Simulation summary

Compound; Space group; System; Theory; Remark; Result
Ir5Ni3; I-4m2; under biaxial strain of -2.4% in the (001) plane; r²SCAN+rVV10; -; density of states within about 0.2 eV of the Fermi energy 1.400 states/eV per atom
Pt2In; P63/mmc; P = 15 GPa; SCAN+rVV10; -; density of states within about 0.2 eV of the Fermi energy 0.302 states/eV per atom
AgNiSn; F-43m; -; PBEsol; -; "density of states within about 0.2 eV of the Fermi energy 0.518 states/eV per atom; ⟨vF⟩ 8.348 10⁵ m/s; Hill-averaged shear modulus GH 27.04 GPa; VRH Young's modulus 75.08 GPa; elastic stiffness coefficient c11 152.5 GPa; elastic stiffness coefficient c12 91.36 GPa"
Co2Pt; Cmcm; -3.6% [100] uniaxial strain; r²SCAN+rVV10; -; "density of states within about 0.2 eV of the Fermi energy 0.656 states/eV per atom; spin polarization near EF -61.63 %; maximum atom-resolved spin moment 2.010 μB; orbital moment of the most magnetic element 0.051 μB; strain energy 10.33 meV/atom; axial stress under uniaxial loading (tensile positive) -7.958 GPa"
Zr3AlN; Cmcm; under biaxial strain of +1.6% in the (010) plane, other dimensions fixed; HSEsol; -; density of states within about 0.2 eV of the Fermi energy 0.400 states/eV per atom
Zr3Hf3GeSi2; P-62m; -; HSE06; -; density of states within about 0.2 eV of the Fermi energy 0.354 states/eV per atom
Ge3Se4; C2/m; under biaxial strain of +1.6% in the (010) plane; PBEsol; -; "density of states within about 0.2 eV of the Fermi energy 0.336 states/eV per atom; strain energy 2.912 meV/atom; average in-plane stress (tensile positive) 1.493 GPa"
Hg3WN4; I-42m; -2% [001] uniaxial strain; PBEsol; -; "density of states within about 0.2 eV of the Fermi energy 0.155 states/eV per atom; strain energy 1.186 meV/atom; axial stress under uniaxial loading (tensile positive) -1.111 GPa"
TiAg; Pm-3m; -; rev-vdW-DF2; -; "density of states within about 0.2 eV of the Fermi energy 1.009 states/eV per atom; ⟨vF⟩ 2.828 10⁵ m/s; spin polarization near EF -0.58 %; maximum atom-resolved spin moment 0.719 μB; structural energy difference relative to the P4/mmm form 67.53 meV/atom"
La2CuSi2; C2/m; -; PBEsol; -; density of states within about 0.2 eV of the Fermi energy 0.618 states/eV per atom
Hf2Au4Cd3; P-3m1; -; r2SCAN; -; density of states within about 0.2 eV of the Fermi energy 0.397 states/eV per atom
ordered Ge1.5Si1.5C; Pmm2; -; LDA; -; density of states within about 0.2 eV of the Fermi energy 0.053 states/eV per atom
CV2; P-3m1; uniaxial [0001] strain of +2.4%, laterally clamped; PBEsol; -; "density of states within about 0.2 eV of the Fermi energy 0.513 states/eV per atom; ⟨vF⟩ 2.065 10⁵ m/s; strain energy 8.472 meV/atom; axial stress under uniaxial loading (tensile positive) 10.46 GPa"
Sc4Sb3Se; Cmmm; -; HSE06; -; density of states within about 0.2 eV of the Fermi energy 0.238 states/eV per atom
V5Ru3; P4/mmm; under biaxial strain of +2.25% in the (001) plane; r2SCAN; -; "density of states within about 0.2 eV of the Fermi energy 1.095 states/eV per atom; strain energy 18.63 meV/atom; average in-plane stress (tensile positive) 9.921 GPa"
NiAuPd3Al; P-6m2; on the lattice of NiAuPd3In; PBEsol+SOC; -; density of states within about 0.2 eV of the Fermi energy 0.569 states/eV per atom
WFe3Si2; P4/mmm; P = 12 GPa; PBEsol; -; density of states within about 0.2 eV of the Fermi energy 0.515 states/eV per atom
ZrTaNi2Ge4; P4mm; -; BEEF-vdW; -; density of states within about 0.2 eV of the Fermi energy 0.779 states/eV per atom
Ga3Sn5; Pmmm; -; PBEsol+D3(BJ); doubtful; density of states within about 0.2 eV of the Fermi energy 0.448 states/eV per atom
FeNiAg2; P4mm; -; r2SCAN; -; "density of states within about 0.2 eV of the Fermi energy 0.693 states/eV per atom; ⟨vF⟩ 3.443 10⁵ m/s; spin polarization near EF -63.69 %; maximum atom-resolved spin moment 3.079 μB"
WPt7; I4/mmm; -; OFR2; -; density of states within about 0.2 eV of the Fermi energy 1.043 states/eV per atom
TiFe2Zn; P4/mmm; -; r2SCAN; doubtful; "density of states within about 0.2 eV of the Fermi energy 0.671 states/eV per atom; ⟨vF⟩ 2.854 10⁵ m/s; spin polarization near EF -58.28 %; maximum atom-resolved spin moment 2.417 μB"
Ti3MoB4; R-3m; fixed Ti3CrB4 cell; PBEsol; -; density of states within about 0.2 eV of the Fermi energy 0.363 states/eV per atom
Co4Ni3Ga; I4/mmm; -; MS1; -; "density of states within about 0.2 eV of the Fermi energy 0.565 states/eV per atom; spin polarization near EF -35.65 %; maximum atom-resolved spin moment 1.802 μB"